Calculated properties

Compound & Symmetry & System & Functional & Remark & Result \\
\hline
hexagonal Zr3O(11-20) & P6_322, hexagonal & 14.0 Å film & BEEF-vdW & - & calculated band-gap energy 0.0 eV \\
Ta5Pd & P4/mmm & - & EAM (force field) & - & lowest ω_opt(Γ) (< 0 if imaginary) 69.53 1/cm \\
cubic CaSr4B3N6 & Im-3m, cubic & P_N, 1 in 12 & MS-B86bl & doubtful: it includes the strain energy of another functional's geometry & ΔE_sub 1.3 eV \\
vanadium aluminium carbide & - & film, in (11-20) orientation,, about 7 Å thick (on the ordered crystal's own axes) & DFT (PBEsol) & - & mean density of states in a window of roughly ±0.2 eV centred on E_F 0.752 states/eV per atom \\